We ran HSE06 on near-interfacial V_O defect with one F atom added, a-Al2O3 on a-SiO2 (0.6 Å deep in a-Al2O3, measured from interface 1) (remark: one site in one model; one charge is only metastable; the glass itself may hold the carrier; includes a wider rearrangement of the stack; an unsure charge correction; this method missed its lab check) and found that its (+1/0) charge transition level above the a-Al2O3 VBM is 5.61 eV.

We ran HSE06 on a Ga vacancy near the interface of Al2O3 on GaN(0001) (depth 6.1 Å in GaN, interface 1 = Ga-polar (0001) GaN meeting Al2O3, 4 N nearest neighbours) (remark: one site in one model; the defect moves or rebonds away from this site; this method missed its lab check) and found that its (+3/0) charge transition level above the a-Al2O3 VBM is 1.24 eV and its trap depth below the conduction band of amorphous Al2O3, +3/0 transition is 4.20 eV.

When an O vacancy near the interface of amorphous Al2O3 on bixbyite In2O3(001) (0.1 Å into the amorphous Al2O3 from interface 1, at a site bonded to 2 Al + 2 In) is calculated with HSE06 (remark: one site in one model; one charge is only metastable; a nearby site is lower; a lower state of another sort isn't counted; includes a wider rearrangement of the stack; not converged with the cell's size; a lower structure may be missing; this method missed its lab check), the (+2/0) charge transition level above the a-Al2O3 VBM is 2.84 eV and the trap depth below the conduction band of amorphous Al2O3, +2/0 transition is 2.60 eV.

When an ordinary bond between two As atoms in the near-interface region of Al2O3 on (001)-oriented, As-terminated In0.5Ga0.5As (1.2 Å into the In0.5Ga0.5As from interface 1, the upper As-terminated (001) face of In0.5Ga0.5As against Al2O3, at a site bonded to 1 As + 1 Ga + 1 In) is calculated with HSE06 (remark: one site in one model; one charge is only metastable; this method missed its lab check), the (+1/0) charge transition level above the a-Al2O3 VBM is 3.89 eV and the trap depth below the conduction band of amorphous Al2O3, +1/0 transition is 1.55 eV.